Calculated properties

* H at the coincidence-site interface formed by Cu(111) and wurtzite-type AlN(0001) with Al termination, most stable site, solute coverage 1 atom per 0.72 nm², 13:9 coincidence cell, 13.9° rotation, AlN strained -2.2% and -2.2%: r2SCAN meta-GGA (remark: an idealized interface, with no sites tried inside the AlN) r_min(H–Cu) measured from the solute 1.67 angstrom, r_min(H–Al) measured from the solute 2.14 angstrom, Bader charge on the H solute atom -0.40 e, Voronoi volume V_V of solute H 8.4 Å3